Task: estimate the r2SCAN+D3(BJ) result for Ga₄Te₂SeS (Cm).
Answer: electron effective mass 0.22 mₑ

Task: estimate the PBE+D3 result for a neutral H vacancy in H2CdO2 (P-3m1) (30-atom cell).
Answer: cell spin magnetic moment 1 μB and largest local spin magnetic moment μ_spin 0.764 μB

Task: estimate the PET-OMat-S (machine-learned potential) result for SrCoO₂ (P3₁21).
Answer: elastic tensor component C44 26.68 GPa, ω_max(Γ) of the simulation cell 565.9 cm-1, Poisson's ratio (Voigt–Reuss–Hill average) 0.370, longitudinal sound speed in the polycrystalline material 5.114 km/s, transverse acoustic velocity vT in polycrystalline form 2.323 km/s and ΘD (elastic) 311.1 K

Q: What does PW91 give for the ordered NiGe₀.₅Si₀.₅ (100) surface (P2₁) (9.3 Å slab)?
A: The work function φ is 4.48 eV.